Computed values

When the (001) surface of RhPt2Cu8 (space group C2/m) (11.1 Å film) is calculated with r2SCAN, the electron work function is 4.63 eV.
When Co2PdTi2 (100) (space group P4/mbm, No. 127) (film thickness 13.5 Å) is calculated with HSE06, the electron work function is 3.89 eV.
When GeNiZr (010) (space group Pnma, No. 62) (film thickness 7.7 Å) is calculated with r2SCAN, the electron work function is 4.26 eV.
When the (010) surface of Mg2Ir3Zn3 (space group Amm2) (17.8 Å film) is calculated with r²SCAN+SOC, the electron work function is 4.59 eV.
We ran r2SCAN on a (11-20) film of CaNiSi2 (about 8 Å thick (on the ordered crystal's own axes)) and found that its electron work function is 3.93 eV.
We ran r2SCAN on the (10-10) surface of ZrNi2Sn (space group P63/mmc) (11.0 Å film) and found that its electron work function is 3.67 eV.
When Ge4Ir2LaSr (010) (space group Amm2, No. 38) (film thickness 11.0 Å) is calculated with optB88-vdW, the electron work function is 3.50 eV.
We ran r2SCAN on TaW2 (100) (space group C2/m, No. 12) (film thickness 9.6 Å) and found that its electron work function is 4.04 eV.
When MoTaW4 (010) (space group P2_1/m, No. 11) (film thickness 8.9 Å) is calculated with r²SCAN+rVV10, the electron work function is 4.86 eV.
When Ag2CaMg5 (100) (space group Immm, No. 71) (film thickness 5.4 Å) is calculated with AM05, the electron work function is 2.87 eV.
When AsCoMg (010) (space group Pnma, No. 62) (film thickness 5.9 Å) is calculated with r2SCAN, the electron work function is 4.25 eV.
We ran AM05 on a film with its surfaces parallel to the (001) planes of Se2Ti (~8 Å thick, outermost Se replaced by S) and found that its electron work function is 5.41 eV.
When the (100) surface of Ba2Cu4Zn5 (space group C2/m) (10.2 Å film) is calculated with HSE06, the electron work function is 2.38 eV.
We ran BLYP on Cu2La4O (100) (space group I4/mmm, No. 139) (film thickness 12.3 Å) and found that its electron work function is 1.32 eV.
When a sheet of Zr3NbS8 (space group R-3m) (1 layer) is calculated with r²SCAN+rVV10, the electron work function is 5.48 eV.
When rocksalt SbU (001) (film thickness 9.1 Å) is calculated with PBEsol+SOC, the electron work function is 3.72 eV.
When AlAu2Ca (11-20) (space group R-3m, No. 166) (film thickness 8.9 Å) is calculated with PBEsol+D3(BJ), the electron work function is 4.04 eV.
When a (001) film of CoNi2Al2 (about 7 Å thick (on the ordered crystal's own axes)) is calculated with PBEsol+SOC, the electron work function is 4.86 eV.
When AgAl2SiSr (010) (space group Imm2, No. 44) (film thickness 4.4 Å) is calculated with r2SCAN, the electron work function is 3.45 eV.
We ran optB88-vdW on a film with its surfaces parallel to the (001) planes of Nb3Ti3Zr (~15 Å thick, indexed on the ordered crystal's axes, outermost Zr replaced by Ta) and found that its electron work function is 4.01 eV.
When the (10-10) surface of SrPdGa2 (space group R-3m) (9.9 Å film) is calculated with PBEsol, the electron work function is 3.26 eV.
We ran r²SCAN+D3(BJ) on Al2WZn (100) (space group I-4m2, No. 119) (film thickness 9.2 Å) and found that its electron work function is 4.36 eV.
When the (100) surface of Ir3Ni (space group I4/mmm) (9.4 Å film) is calculated with LDA, the electron work function is 5.49 eV.
When AgBiSn2 (001) (space group Cmcm, No. 63) (film thickness 4.3 Å) is calculated with r2SCAN, the electron work function is 4.51 eV.
We ran r²SCAN+rVV10 on Co2SiZn (110) (space group Fm-3m, No. 225) (film thickness 7.9 Å) and found that its electron work function is 5.08 eV.
We ran vdW-DF3-opt1 on La3Sb (311) (space group Pm-3m, No. 221) (film thickness 8.9 Å) and found that its electron work function is 3.04 eV.
We ran rev-vdW-DF2 on Ir3Nb (0001) (space group P6_3/mmc, No. 194) (film thickness 8.9 Å) and found that its electron work function is 5.66 eV.
When C2HfNTi2 (11-20) (space group P3m1, No. 156) (film thickness 6.2 Å) is calculated with r2SCAN, the electron work function is 3.30 eV.
When the (10-10) surface of La2Zn6Ge3 (space group P-62m) (13.2 Å film) is calculated with HSE06, the electron work function is 3.13 eV.
When a film with its surfaces parallel to the (10-10) planes of AgSnY (~8 Å thick, outermost Ag replaced by Cd) is calculated with PBEsol, the electron work function is 4.55 eV.
We ran r²SCAN+SOC on a free-standing 2D crystal of CoSTe (remark: doubtful) and found that its electron work function is 4.54 eV.
When a film with its surfaces parallel to the (110) planes of CuTiZr (~9 Å thick, outermost Cu replaced by Au) is calculated with HISS (remark: doubtful), the electron work function is 3.88 eV.